Calculations on SrI₂ (strontium iodide) [P3̄m1, #164] with diffusion Monte Carlo on cohesion (with LDA's fixed nodes, against r²SCAN+rVV10) yield a DMC correction to E_coh of -0.09 eV/atom.
With diffusion Monte Carlo on cohesion (with LDA's fixed nodes, against r²SCAN), we obtain for Cs₃SI [Cmcm, #63] a DMC correction to E_coh of 0.09 eV/atom.